First-principles data

tetragonal germania, point defect Pd_Ge, charge -1, spin 1/2, about C2h symmetry, nucleus: Ge with 6 O at 1.86 to 1.92 Å, 3.43 Å from the atom with the most spin, mean of 2 alike by hybrid DFT (HSE06) (remark: rough, as it's sensitive to the k-mesh; the isotropic part lacks core polarization) → principal ⁷³Ge hyperfine value (smallest in size) -2.07 MHz, principal ⁷³Ge hyperfine value (middle in size) -2.15 MHz, principal ⁷³Ge hyperfine value (largest in size) -2.46 MHz
Mo(110), with half a layer of O in threefold hollows (2×1), one impact of a neutral 25 eV Xe atom, incident along the normal, aimed at a point 0.1 Å from the highest Mo atom, on a line that passes 1.77 Å from O 1.1 Å above the top and 1.78 Å from O 1.1 Å above the top, slab at 0 K by r2SCAN+rVV10 on r2SCAN geometries (remark: not checked against measurements; one trajectory, not a mean) → lasting energy change (of the relaxed slab and whatever left it, at rest, over the untouched slab and the free projectile) 0.43 eV
beta-Ga2O3 [C2/m], Ti on Ga's site, on the Ga site with 6 O neighbours at a mean 2.00 Å, net spin 0 μB at charge +1 and 1 μB at charge 0 by hybrid DFT (HSE06) (remark: such energies were too low in their lab check) → vertical photoionization energy (electron release from charge 0) 1.76 eV
amorphous Ga-Zn-O with Ga:Zn = 5:1, O atom (bonded to 3 Ga; 2.64 Å from the defect) at an O vacancy (charge +2; the missing O was bonded to 3 Ga; nearest metals Ga at 1.8 Å, Ga at 1.9 Å, Ga at 2.6 Å, Ga at 3.2 Å and Ga at 3.3 Å) by DFT (r2SCAN) (remark: not checked against measurements; a learned potential made the glass; includes a lasting rearrangement of the glass; without the cell's charged background, about 0.2 eV higher per unit of positive charge; with the core hole its sign may differ) → initial-state O 1s binding-energy shift (relative to its element's mean in the defect-free film) 0.20 eV, initial-state O 1s binding-energy shift (relative to the same atom without the defect) 0.23 eV
all-amorphous Al2O3-on-InGaZnO4 stack, Zn atom (bonded to 3 O at 1.91 to 2.11 Å and 1 S at 2.27 Å; bonded to the added S; 1.7 Å into the amorphous InGaZnO4 from the interface) at an O vacancy with added S (charge 0; 2.6 Å into the amorphous InGaZnO4 from the interface) in a stack by hybrid DFT (HSE06) (remark: one small model of the interface) → intrinsic-atomic-orbital (IAO) charge of Zn (ground state) 1.48 e
isolated titanium adatom supported on monolayer hexagonal BN by DFT-PBEsol (remark: the same calculation in r2SCAN+rVV10 missed its lab check on metal adatoms) → adsorption energy from the free atom (negative if bound) -1.124 eV
elementary step CH3C(CH2)CH3* + * → CH3C(CH)CH3* + H* on Ni(111) by r2SCAN+rVV10//rev-vdW-DF2 (remark: the same calculation in rev-vdW-DF2 missed its lab check) → activation barrier from the adsorbed reactant 0.61 eV, energy of the transition state relative to the gas-phase reactant -0.73 eV
cubic cobalt [Fm-3m, #225], interstitial C-C pair, 108-site supercell by RPBE on rescaled r2SCAN geometries (remark: not checked against measurements) → binding energy (of the most stable configuration found, positive if they attract) -0.026 eV
the first transition state in the aqueous cleavage of the Si-N bond of Si(NH2)F2-NHSiH3 (a cluster model of silicon nitride) by HF2⁻ with NH4⁺, 3 further explicit waters, etchant at 1 mol/L, its parts already together, associative path; at this point: Si-F forms by ωB97M-V/SMD//B3LYP-D4 → Si-N Wiberg bond order (bond to the leaving group) 0.81, intrinsic atomic orbital charge on the central Si 1.94 e, intrinsic atomic orbital charge on the leaving N -1.20 e, Si-F Wiberg bond order (forming bond) 0.13
amorphous Na2Si2O5, reaction Na-O + HF → Na-F + H-O of one molecule with one Na-O bond, at one 2.2 Å bond picked for a low transition state and for a low product, with the attacked Na bonded to 3 O, and the leaving O to 1 Si and 2 Na at angles of 87° and 145° to the bond by r2SCAN on r2SCAN+rVV10 geometries (remark: the same calculation in r2SCAN+rVV10 missed its lab check on reaction energies; a learned potential made the glass; other bonds change too; the search is unsure in glasses with a metal; the molecule falls apart with no barrier) → reaction energy (from the free gas and the empty glass, negative if favourable) -1.91 eV
TiN(100) (clean surface), C atom (in C4H10AlO; bonded to 3 H and Al) of the adsorbed product of the step AlMe2(OiPr) → AlMe(OiPr)* + Me*, coverage 0.86 per nm² by PBEsol ΔSCF on r2SCAN+rVV10 geometries (remark: not checked against measurements; the program warned about the relaxation's electronic state; the product may have lower forms; the hole is probably overscreened in this small cell) → core-level C 1s binding-energy shift (relative to C bonded to 3 H and Al in gaseous AlMe2(OiPr), after adding the adsorbate-free surface's work function) -2.05 eV
cubic ordered Ga0.875Al0.125As [F-43m, #216], point defect Ir_Al, an ordered alloy, in the growth that favours it most, with chemical potentials relative to the elements of -1.11 eV for Ir and -0.96 eV for Al by r2SCAN with HSE06 band edges (remark: a lower state may be missing; not checked against measurements) → formation energy with Fermi level at valence band top (charge +1) 2.25 eV, formation energy with Fermi level at valence band top (charge 0) 2.93 eV, formation energy with Fermi level in mid gap 2.93 eV
Si2Cl6 adsorbed on Ni-terminated δ-Ni2Si(100) (axes b < a < c) precovered with 1.9 CH2CHCH2 per nm², 1.05 nm² cell by rev-vdW-DF2 (remark: this method missed its lab check on clean surfaces) → adsorption energy (negative if bound) -1.03 eV, change in adsorption energy from the clean surface (positive if weaker) 0.07 eV
OH-terminated α-cristobalite SiO2(101) with 4.9 single Si-OH groups per nm², band of the rock of CH3 bonded to N (mixed with the bend of OH bonded to Si; the higher in wavenumber of 2 such; one mode per cell) at the reacting site after the step O-HfCl3* + MeNH2 → O-HfCl2(NHMe)* + HCl (earlier: HfCl4 binds at O-H and loses Cl as HCl), 1.6 nm² cell by DFT-PBEsol (remark: not checked against measurements; another conformer than in r2SCAN+rVV10; the product may have lower forms) → infrared intensity (per cell, field normal to the surface) 14 km/mol
silicon adatom on silicon-precovered rhodium (211) (3.7 × 10¹⁴ preadsorbed atoms/cm²), 1.07 nm² cell by RPBE//rev-vdW-DF2 (remark: the same calculation in rev-vdW-DF2 missed its lab check on clean surfaces) → formation energy (against SiH4(g) and H2(g)) -1.51 eV, change in adsorption energy from the clean surface (positive if weaker) 0.55 eV
amorphous In-Ga-Zn oxide (In:Ga:Zn = 1:3:6), O atom (bonded to 2 Ga and 2 Zn; 3.20 Å from the defect) at an O vacancy holding two H (charge 0; as two H on metals; the missing O was bonded to 4 Zn; nearest metals Zn at 1.8 Å, Zn at 2.1 Å, Zn at 2.4 Å, Zn at 2.8 Å and Ga at 3.4 Å) by LAK on r2SCAN geometries (remark: such values missed their lab check; a learned potential made the glass) → quadrupole coupling C_Q of ¹⁷O 3.17 MHz